| compound | case | theory | remark | nuclear quadrupole coupling constant C_Q of ¹⁷O [MHz] |
|---|---|---|---|---|
| amorphous InGaZnO4 of low density (5.24 g/cm³) | O atom (bonded to 2 Ga and 1 Zn; 3.71 Å from the defect) at an O vacancy holding one H (charge +1; as H on metal; the missing O was bonded to 1 In, 2 Ga and 1 Zn; nearest metals Ga at 2.0 Å, Ga at 2.0 Å, Zn at 2.1 Å, In at 2.4 Å and Zn at 3.7 Å) | LAK on r²SCAN geometries | such values missed their lab check; a learned potential made the glass; the structure isn't a minimum in HSE06 | 3.77 |